{"compound": "gas-phase reaction Al(CH3CH(CH3)O)(CH3)2 + Si(OCH3)(OSiH3)3 → Al(CH3O)(CH3)2 + Si(OSiH3)3(OCH(CH3)2)", "system": "second reactant: a molecular model of a methoxy group; surface modeled: silica", "method": "r²SCAN-D4//ωB97X-D3(BJ)", "remark": "not checked against measurements; the pair has a much lower bound form, so the molecule may stay on the site instead", "reaction enthalpy at 298 K [kJ/mol]": -2.2}
{"compound": "Si impurity at the Sigma 11 (113) symmetric tilt boundary about [1-10] in fcc Rh", "system": "Rh-site substitution at the site of greatest compression, GB area per solute 0.84 nm²", "method": "r²SCAN", "remark": "this method missed its lab check", "segregation energy from a substitutional site in bulk Rh (negative if bound) [eV]": -0.01}
{"compound": "tetragonal (P42/nmc) ZrO2 with Lu on 6.25% of the cation sites and Ta on 6.25% of the cation sites", "system": "stress-free, one quasi-random Zr28Lu2Ta2O64 cell", "method": "DFT-LDA", "remark": "the same calculation in r2SCAN+rVV10 missed its lab check", "energy relative to the polar Pca21 phase [meV per formula unit]": 10.7}
{"compound": "amorphous InGaZnO₄", "system": "O atom (bonded to 1 In and 2 Ga; 2.86 Å from the defect) at interstitial H (charge -1; as H on metal; nearest metals Zn at 1.7 Å, Ga at 1.7 Å, Ga at 3.1 Å, In at 3.4 Å and In at 3.4 Å)", "method": "r²SCAN", "remark": "not checked against measurements; a learned potential made the glass; usually not the lowest form at this charge; includes a lasting rearrangement of the glass; without the cell's charged background, about 0.2 eV higher per unit of positive charge; with the core hole its sign may differ", "initial-state O 1s binding-energy shift (relative to its element's mean in the defect-free film) [eV]": -0.08, "initial-state O 1s binding-energy shift (relative to the same atom without the defect) [eV]": -0.28}
{"compound": "HZO", "space_group": "Cmmm", "system": "substitutional Cr impurity at the Hf site (Cr(Hf))", "method": "G₀W₀@r²SCAN + r²SCAN relaxation energies", "remark": "less sure for a partly filled d or f shell; the host's gap may be too narrow; not converged with the cell's size; not checked against measurements", "transition level above valence band (+2/+1) [eV]": 0.77}
{"compound": "amorphous In-Ga-Zn oxide (In:Ga:Zn = 2:3:1)", "system": "Ga atom (neighbours O at 1.83, 1.84 and 1.87 Å; nearest metal In at 2.95 Å; 1.89 Å from the defect) with the most spin in its sphere at an O vacancy holding one H (charge 0; as H on metal; the missing O was bonded to 1 In and 2 Ga; nearest metals Ga at 1.9 Å, In at 1.9 Å, Ga at 2.1 Å, Ga at 3.1 Å and Ga at 3.6 Å)", "method": "r²SCAN", "remark": "a learned potential made the glass; this form is never the stable one in HSE06", "net s spin on the atom (in its PAW sphere) [electrons]": 0.089, "net p spin on the atom (in its PAW sphere) [electrons]": 0.092, "net d spin on the atom (in its PAW sphere) [electrons]": 0.007}
{"compound": "aqueous [Hf(C4H4O6)(H2O)6]²⁺", "system": "square antiprismatic, singlet, ligand bound by 1 alcohol O and 1 carboxyl O, protonated at alcohol O and carboxyl O; ligand, in any protonation state: L-tartrate", "method": "ωB97M-V/SMD//B3LYP-D4 with no outer waters", "intrinsic atomic orbital charge on Hf [e]": 1.78, "intrinsic atomic orbital charge on the L-tartrate ligand [e]": -1.04, "mean intrinsic atomic orbital charge per water ligand [e]": 0.21, "intrinsic atomic orbital charge on the most positive H [e]": 0.447}
{"compound": "oxidative addition (OA) saddle point of the gas-phase reaction RhCl(CO) + CH₃OH → RhH(CH₃O)Cl(CO)", "system": "singlet PES", "method": "ωB97X-D3(BJ)", "O-H distance (breaking bond) [Å]": 1.47, "O-H Mayer bond order (breaking bond)": 0.28, "Rh-O distance (forming bond) [Å]": 2.02, "Rh-O Mayer bond order (forming bond)": 0.55, "Rh-H distance (forming bond) [Å]": 1.55, "Rh-H Mayer bond order (forming bond)": 0.67}
{"compound": "2H-aluminum nitride", "system": "Al monovacancy (V(Al)), charge -3, atom: N with 3 Al at 1.78 to 1.80 Å, 2.1 Å from the defect", "method": "r²SCAN ΔSCF", "remark": "such values missed their lab check", "core-level N 1s binding-energy shift (relative to the perfect crystal) [eV]": -3.07, "initial-state part of the N 1s shift (relative to the perfect crystal) [eV]": -2.98, "final-state (screening) part of the N 1s shift (relative to the perfect crystal) [eV]": -0.09}
{"compound": "gas-phase reaction Li(thd) → Li + thd", "system": "thd: 2,2,6,6-tetramethyl-3,5-heptanedionato", "method": "ωB97M-V//PBE0-D3(BJ)", "remark": "not checked against measurements", "bond dissociation enthalpy at 298 K [kJ/mol]": 492.8, "Gibbs energy of reaction at 298 K and 1 bar [kJ/mol]": 447, "Gibbs energy of reaction at 500 K and 1 bar [kJ/mol]": 415, "Gibbs energy of reaction at 700 K and 1 bar [kJ/mol]": 384}
{"compound": "hydroxylated monoclinic ZrO2(-111), with 4.5 bridging OH per nm²", "system": "reaction O-H* + Ru(EtCp)2 → O-Ru(EtCp)* + EtCpH (Ru(EtCp)2 = bis(ethylcyclopentadienyl)ruthenium) at a full inhibitor layer of aniline (bound by aniline + OH* → C6H6N* + H2O; 2.3 per nm²), less one molecule per cell,, 1.33 nm² cell", "method": "rev-vdW-DF2//r²SCAN+rVV10", "remark": "not checked against measurements", "reaction energy (from the separated reactants to the adsorbed products) [eV]": 0.68}
{"compound": "first intermediate in the aqueous cleavage of the Si-O bond of Si(OSiH3)2(OH)-OSiH3 (a cluster model of SiO2) by water (helped by H2SO4)", "system": "3 further explicit waters, etchant at 1 mol/L, its parts already together, associative path; at this point: adduct", "method": "ωB97M-V/SMD//B3LYP-D4", "Si-O Wiberg bond order (bond to the leaving group)": 0.55, "intrinsic atomic orbital charge on the central Si [e]": 1.88, "intrinsic atomic orbital charge on the leaving O [e]": -0.98}
{"compound": "Ge–Te bond cleavage in GeH₂(OH)-TeGeH₃ (a cluster model of GeTe) by OH⁻ in aqueous solution", "system": "direct reaction in 1 M etchant without forming an adduct, 3 extra explicit solvent waters", "method": "ωB97M-V/SMD//B3LYP-D4", "remark": "this method missed its lab check", "Gibbs energy barrier at 25 °C (largest rise from the reactants or any minimum reached first) [kJ/mol]": 47.2, "log10 of the Eyring rate per bond in s⁻¹ (25 °C, 1 mol/L of etchant)": 4.5, "log10 of the second-order Eyring rate constant per bond in L mol⁻¹ s⁻¹ (25 °C, dilute limit)": 4.5}
{"compound": "clean GaN(000-1)-2×2 with Ga adatoms", "system": "reaction N2H4(g) → N2H3* + H* (dissociative adsorption; N2H3 goes to the Ga adatom and H to the N rest atom) at an adatom and the nearest rest atom (bare Ga and bare N), 1.05 nm² cell", "method": "RPBE//r²SCAN+rVV10", "remark": "not checked against measurements", "adsorption energy before reaction (negative if bound) [eV]": -1.08, "reaction energy (from the separated reactants to the product) [eV]": -2.25}
{"compound": "reaction [Co(H₂O)₆]²⁺ + C₃H₂O₄²⁻ ⇌ [Co(C₃H₂O₄)(H₂O)₄] + 2 H₂O in aqueous solution", "system": "ligand, in any protonation state: malonate", "method": "ωB97M-V/C-PCM//B3LYP-D4 with no outer waters", "remark": "the same calculation in ωB97M-V/SMD missed its lab check", "log10 of the binding constant at 25 °C": 18.8}
{"compound": "clean (0001) surface of ruthenium", "system": "bis(cyclopentadienyl)ruthenium adsorbed on a full inhibitor layer of (dimethylamino)trimethylsilane (bound by SiMe3(NMe2) → SiC5H14N* + ½ H2; 1.9 per nm²), less one molecule per cell,, cell footprint 1.57 nm²", "method": "transition-state theory on rev-vdW-DF2//r²SCAN+rVV10", "remark": "not checked against measurements; with estimated vibrations", "Arrhenius activation energy of molecular desorption (250 °C) [eV]": 0.84, "log10 of the rate constant of molecular desorption in s⁻¹ (150 °C)": 7.3, "log10 of the rate constant of molecular desorption in s⁻¹ (250 °C)": 9.2, "log10 of the rate constant of molecular desorption in s⁻¹ (350 °C)": 10.5}
{"compound": "(001) face of silicon (2×1 structure, rest of the surface covered with H)", "system": "band of the symmetric Si-H stretch of SiH3 bonded to Ge (one mode per cell) at the reacting site after the step SiH3Cl(g) → SiH3* + Cl* (at the two atoms of one dimer (bare Ge and bare Ge)), cell covering 2.4 square nanometres", "method": "rev-vdW-DF2", "remark": "the product may have lower forms", "harmonic wavenumber [cm-1]": 2131}
{"compound": "the gas-phase reaction Ge(hmds)2 + HF → GeF(hmds) + SiMe3(NHSiMe3)", "system": "hmds: bis(trimethylsilyl)amido", "method": "ωB97M(2)//PBE0-D3(BJ)", "remark": "not checked against measurements", "reaction enthalpy at 298 K [kJ/mol]": -86.5}
{"compound": "Σ9 (221)[1-10] symmetric tilt grain boundary in L12 Al3Sc", "method": "r²SCAN + Landauer transport", "remark": "this method missed its lab check on pure metals' clean boundaries", "specific resistance [fΩ m²]": 1.73, "mean electron reflection probability [%]": 49.2, "Landauer conductance per area [×10¹⁵ S/m²]": 0.2836}
{"compound": "breakup of the free negative ion WO₂F⁻ into WO₂ and F⁻ fragments", "method": "ωB97M-V//ωB97X-D3(BJ)", "remark": "not checked against measurements; spin-contaminated", "dissociation energy at 0 K [eV]": 5.51}
{"compound": "a (100) superlattice of rutile TiO2 and SnO2", "system": "1 and 3 cation planes in turn, stress-free, space group P2, the ideal rutile cell's axes", "method": "GGA-PBEsol", "remark": "not checked against measurements", "lattice constant a [Å]": 4.733, "lattice constant b [Å]": 4.732, "lattice constant c [Å]": 3.152, "volume per formula unit [Å³]": 35.30, "largest deviation of a cell angle from 90° [degrees]": 0.4}
{"compound": "tungsten disilicide", "space_group": "I4/mmm", "system": "substitutional Ru on the W site at a stacking fault on the (110) plane, displacement vector 1/4[1-11]", "method": "PBEsol on r²SCAN geometries", "remark": "not checked against measurements", "segregation energy (on the site nearest the fault plane, negative if bound) [eV]": -0.109}
{"compound": "gaseous In(iPr-fmd)3", "system": "iPr-fmd: N,N'-diisopropylformamidinato", "method": "PBE0-D3(BJ)", "dipole moment [D]": 0.00, "HOMO energy [eV]": -5.67, "calculated HOMO-LUMO gap [eV]": 5.42, "zero-point energy [kJ/mol]": 1705.0, "standard entropy at 298 K [J/(mol K)]": 888, "harmonic wavenumber of the strongest infrared band [cm-1]": 1660}
{"compound": "amorphous HfO₂ surface bearing 6.7 OH groups per nm²", "system": "reaction O-H* + Hf(MeCp)2Me2 → O-Hf(MeCp)Me2* + MeCpH (Hf(MeCp)2Me2 = dimethylbis(methylcyclopentadienyl)hafnium) at a full inhibitor layer of bis(dimethylamino)dimethylsilane (bound by SiMe2(NMe2)2 + H* → SiC4H12N* + C2H7N; 1.7 per nm²), 1.19 nm² supercell, gas pressure 10 Pa", "method": "transition-state theory on ωB97M-V//r²SCAN+rVV10", "remark": "not checked against measurements; a higher saddle may lie on the way; a surface atom is drawn up, over an unknown barrier; an unconfirmed saddle; crowded by its periodic images; one patch of a glass that a learned potential made; with estimated vibrations", "log10 of the net rate per site in s⁻¹, ignoring competing reactions (150 °C)": -33.5, "log10 of the net rate per site in s⁻¹, ignoring competing reactions (250 °C)": -27.6, "log10 of the net rate per site in s⁻¹, ignoring competing reactions (350 °C)": -23.6}